DFT results

- nickel orthogermanate (Ni2GeO4) (space group Fd-3m), (100)-oriented surface, top layer a half layer of Ni2O4, then Ge: r2SCAN+U m_loc of the uppermost Ni sites 1.53 μB